PBEsol on HSE06 geometries run on monoclinic hafnium oxide (space group P2₁/c, No. 14), La_Hf, charge 0, spin 1/2, about C1 symmetry, nucleus: Hf with 7 O at 2.02 to 2.29 Å, 3.89 Å from the atom with the most spin (remark: the isotropic part lacks core polarization) finished: ¹⁷⁷Hf isotropic hyperfine parameter a_iso = 0.34 MHz, ¹⁷⁷Hf dipolar HFC A_dip (A∥ = A_iso + 2A_dip) = 3.39 MHz
hybrid DFT (HSE06) run on ordered Hf₀.₅Zr₀.₅O₂ (space group Pc, No. 7), Nᵢ, polar orthorhombic phase, Hf and Zr in alternate (001) planes, charge +2, spin 1/2, about C1 symmetry, nucleus: Hf with 7 O at 1.97 to 2.27 Å and 1 N at 2.37 Å, 2.37 Å from the atom with the most spin (remark: the isotropic part lacks core polarization) finished: ¹⁷⁷Hf isotropic hyperfine parameter a_iso = -9.07 MHz, ¹⁷⁷Hf dipolar HFC A_dip (A∥ = A_iso + 2A_dip) = 2.32 MHz
r²SCAN on HSE06 geometries run on HfSiO4 (space group I41/amd), B on Si's site, charge 0, spin 1/2, about Cs symmetry, nucleus: Hf with 8 O at 2.12 to 2.31 Å, 4.42 Å from the atom with the most spin (remark: the isotropic part lacks core polarization) finished: ¹⁷⁷Hf isotropic hyperfine parameter a_iso = -2.41 MHz, ¹⁷⁷Hf dipolar HFC A_dip (A∥ = A_iso + 2A_dip) = -0.08 MHz